First-principles data

HSE06 on r2SCAN+rVV10 geometries gives an isolated slab with 6 metal-atom layers built from bulk antipolar Pbca HfO2 in the (100) orientation (indexed using lattice parameters 10.0, 5.2 and 5.0 Å, applied biaxial strain of -3%, nothing adsorbed) (remark: this method missed its lab check; it may have no barrier to the lower form; only metastable; the k-mesh can miss a band edge) an ionisation energy (from the bulk band edge, face with the higher vacuum level) of 9.10 eV and an ionisation energy (from the bulk band edge, face with the lower vacuum level) of 9.04 eV. HSE06 on r2SCAN geometries predicts that an O atom (bonded to 2 In and 2 Zn; 3.82 Å from the defect) at interstitial H (charge -1; as a hydroxyl; nearest metals Zn at 2.5 Å, In at 2.5 Å, Zn at 2.5 Å, Zn at 2.6 Å and In at 2.7 Å) in amorphous phase of In-Ga-Zn-O with 2:1:3 cation stoichiometry (remark: such values missed their lab check; a learned potential made the glass; it may ionize in a larger cell; metals trap two of the electrons, and in HSE06 such forms are almost never as stable as charge +1) has a quadrupole coupling C_Q of ¹⁷O of 1.43 MHz.